DFT results

According to r²SCAN+rVV10, Ba5CuC2O2 (Pm) (remark: the magnetic order is undecided) has a largest atomic moment of 0.04 μB, a magnetisation of 0.02 T and a size of the spin polarisation at Fermi level of 17 %. At the r2SCAN level, Y3ScSi3 (#14) (remark: the magnetic order is undecided) shows a largest atomic moment of 0.14 μB, a magnetisation of 0.03 T, a size of the spin polarisation at Fermi level of 12 % and a lead of parallel spins over the best other order of -1 meV per magnetic atom. At the r²SCAN+U+rVV10 level, Tl3FeI5 (#28) shows a largest atomic moment of 3.56 μB, a magnetisation of 0.00 T and a lead of parallel spins over the best other order of -7 meV per magnetic atom. At the r2SCAN level, MgRu2O5 (#63) shows a largest atomic moment of 1.04 μB, a magnetisation of 0.00 T and a lead of parallel spins over the best other order of -16 meV per magnetic atom. According to r2SCAN, Nb3Mn3C (I41md) has a largest atomic moment of 3.36 μB, a magnetisation of 0.26 T, a size of the spin polarisation at Fermi level of 11 % and a lead of parallel spins over the best other order of -135 meV per magnetic atom. At the r2SCAN level, La5V14Al12 (#115) shows a largest atomic moment of 1.94 μB, a magnetisation of 0.00 T, a size of the spin polarisation at Fermi level of 0.00 % and a lead of parallel spins over the best other order of -25.2 meV per magnetic atom. According to r²SCAN+rVV10, NbBi2Sb (P4/nmm) (remark: the magnetic order is undecided) has a largest atomic moment of 0.29 μB, a magnetisation of 0.04 T, a size of the spin polarisation at Fermi level of 14 % and a lead of parallel spins over the best other order of 0.0 meV per magnetic atom. According to r²SCAN+U+rVV10, NiIrCl5 (#147) has a largest atomic moment of 1.67 μB, a magnetisation of 0.00 T and a lead of parallel spins over the best other order of -1 meV per magnetic atom.